First-principles data

Zr-Cu-Bi compound Zr6CuBi2 (space group P-62m, hexagonal), Pb_Bi defect, dopant: Pb, 25% by r2SCAN => a 7.833 angstrom, c-axis lattice parameter 3.798 angstrom, average nearest-neighbor distance at the 9-coordinate dopant site 3.055 angstrom, lattice volume change on a per-atom basis -0.092 %
Sc7CoCl12 (space group R-3), Zr substituting for Sc (next to 5 Cl and 1 Co), 1 in 14 by HSE06 => a 13.34 angstrom, c-axis lattice parameter 9.201 angstrom, average nearest-neighbor distance at the 6-coordinate dopant site 2.618 angstrom, lattice volume change on a per-atom basis -0.397 %